Calculated properties

Formula	Case	Theory	Remark	Core-level C 1s binding-energy shift (relative to C bonded to 3 H and N in gaseous Hf(NMe2)4, a mean over 8 such atoms) [eV]
amorphous HfO2 with 6.7 OH per nm²	C atom (in C4H12HfN2; bonded to 3 H and N; one of 4 alike) of the adsorbed product of the step O-H* + O-Hf(NMe2)3* → (O)2Hf(NMe2)2* + HNMe2 (earlier: Hf(NMe2)4 binds at O-H and loses NMe2 as HNMe2), coverage 0.84 per nm²	HSE06 ΔSCF on r2SCAN+rVV10 geometries	not checked against measurements; one small patch, and a learned potential made the glass; the product may have lower forms	-1.27